Ru on Al's site in wurtzite AlN in P63mc (charge -2, spin 3/2, about C3v symmetry, nucleus: N with 3 Al at 1.81 to 1.82 Å and 1 Ru at 2.21 Å, 2.21 Å from the atom with the most spin, mean of 3 alike) was studied in HSE06, where its principal ¹⁴N hyperfine value (smallest in size) equals 2.97 MHz, its principal ¹⁴N hyperfine value (middle in size) equals 3.07 MHz, its principal ¹⁴N hyperfine value (largest in size) equals 4.52 MHz and its core-polarization part of the isotropic ¹⁴N hyperfine coupling equals -0.99 MHz.

Ga-site Fe neighboring N-site F in gallium nitride (GaN) (charge +2, spin 5/2, about Cs symmetry, nucleus: N with 1 Fe at 1.92 Å and 3 Ga at 1.95 to 1.97 Å, 1.92 Å from the atom with the most spin) was studied in HSE06, where its principal ¹⁴N hyperfine value (smallest in size) equals 3.63 MHz, its principal ¹⁴N hyperfine value (middle in size) equals 3.71 MHz, its principal ¹⁴N hyperfine value (largest in size) equals 6.48 MHz and its core-polarization part of the isotropic ¹⁴N hyperfine coupling equals -1.83 MHz.

N-site O neighboring B-site Mg in h-BN (at the measured lattice, charge -1, spin 1/2, about Cs symmetry, nucleus: N with 2 B at 1.38 to 1.39 Å and 1 Mg at 1.92 Å, 3.93 Å from the atom with the most spin, mean of 2 alike) was studied in HSE06, where its principal ¹⁴N hyperfine value (smallest in size) equals 0.78 MHz, its principal ¹⁴N hyperfine value (middle in size) equals 0.80 MHz, its principal ¹⁴N hyperfine value (largest in size) equals 1.40 MHz and its core-polarization part of the isotropic ¹⁴N hyperfine coupling equals -0.06 MHz.

C on Si's site next to Hf on Si's site in beta-Si3N4 in P63/m (charge -3, spin 1/2, about C1 symmetry, nucleus: N with 3 Si at 1.69 to 1.81 Å, 2.67 Å from the atom with the most spin) was studied in HSE06, where its principal ¹⁴N hyperfine value (smallest in size) equals 12.2 MHz, its principal ¹⁴N hyperfine value (middle in size) equals 12.2 MHz, its principal ¹⁴N hyperfine value (largest in size) equals 16.3 MHz and its core-polarization part of the isotropic ¹⁴N hyperfine coupling equals -0.95 MHz.